[HSE06] cristobalite-like germanium(IV) selenide (I-42d, No. 122), Hf substitutional on Ge (Hf(Ge)): distance from the Hf atom to its nearest neighbour, Se (charge 0) = 2.52 Å, displacement of the Hf atom from the lattice site (charge 0) = 0.01 Å, distance from the Hf atom to its nearest neighbour, Se (charge -2) = 2.56 Å, displacement of the Hf atom from the lattice site (charge -2) = 0.39 Å
[HSE06] free-standing 2H-MoSe2 monolayer containing Hf_Mo beside V_Se (remark: such sites, shapes and spins missed their lab check): distance from the Hf atom to its nearest neighbour, Se (charge +1) = 2.58 Å, Bader charge of the Hf atom (charge +1) = 1.84 e, distance from the Hf atom to its nearest neighbour, Se (charge 0) = 2.57 Å, Bader charge of the Hf atom (charge 0) = 1.82 e, net spin moment (charge -1) = 1 μB, distance from the Hf atom to its nearest neighbour, Se (charge -1) = 2.58 Å
[HSE06] alpha-arsenic(III) selenide, Hf substitutional on As (Hf(As)), 4e Wyckoff site, 3 Se neighbours, mean distance 2.42 Å: distance from the Hf atom to its nearest neighbour, Se (charge +1) = 2.51 Å, displacement of the Hf atom from the lattice site (charge +1) = 0.63 Å, distance from the Hf atom to its nearest neighbour, Se (charge 0) = 2.60 Å, displacement of the Hf atom from the lattice site (charge 0) = 0.72 Å, distance from the Hf atom to its nearest neighbour, Se (charge -1) = 2.60 Å, displacement of the Hf atom from the lattice site (charge -1) = 0.67 Å
[HSE06] Hf_W point defect in suspended monolayer 2H-WSe2 (remark: such sites, shapes and spins missed their lab check): distance from the Hf atom to its nearest neighbour, Se (charge +1) = 2.62 Å, Bader charge of the Hf atom (charge +1) = 1.90 e, distance from the Hf atom to its nearest neighbour, Se (charge 0) = 2.61 Å, Bader charge of the Hf atom (charge 0) = 1.88 e, net spin moment (charge -1) = 1 μB, distance from the Hf atom to its nearest neighbour, Se (charge -1) = 2.59 Å